We ran DD-PBE0 on HSE06 geometries on N on O's site next to N on O's site in ZrSiO4 [I41/amd] (charge -1, spin 1/2, about C1 symmetry, nucleus: Zr with 2 N at 2.04 to 2.26 Å and 6 O at 2.17 to 2.38 Å, 2.26 Å from the atom with the most spin) (remark: this charge is never the stable one; the isotropic part lacks core polarization) and found that its ⁹¹Zr anisotropic hyperfine coupling constant b (A∥ = a + 2b) is 0.50 MHz.
We ran r2SCAN with semicore states on an O atom (bonded to 1 Ga and 2 Zn at 1.80 to 1.96 Å) in amorphous 5:1:6 indium-gallium-zinc oxide (non-defective cell, melt-quench realization 7) (remark: such values missed their lab check; a learned potential made the glass) and found that its C_Q (e²qQ/h) of ¹⁷O is 2.57 MHz.
When one impact of a neutral 50 eV Ar atom on β polymorph of Si3N4 with 6.0 OH and 6.0 NH per nm² on its (0001) facet (incident along the normal, on a line that passes 1.51 Å from H 1.1 Å above the top and 0.44 Å from H 0.5 Å above the top, slab at 0 K) is calculated with r2SCAN molecular dynamics (remark: one trajectory, not a mean), the maximum depth d_max of Ar below the topmost host atom (negative above it) is 0.59 Å, the closest approach d_min of the incident particle to any H atom is 1.21 Å, the closest approach d_min of the incident particle to any N atom is 1.54 Å, the closest approach d_min of the incident particle to any O atom is 2.39 Å, the closest approach d_min of the incident particle to any Si atom is 1.95 Å and the highest recoil energy among the slab's silicon atoms is 6.07 eV.
We ran PBEsol on diffusion of the interstitial O along the coincidence interface of RuAl(110) with Ti(0001) (CSL-type match of 10:18 surface cells, in-plane rotation 5.3°, Ti strain -2.2% and -4.2%) (remark: the same calculation in r2SCAN missed its lab check; an idealized interface; the defect probably lies lower away from the interface) and found that its defect segregation energy, E_seg, from the RuAl bulk to the boundary (negative for attraction) is -3.08 eV.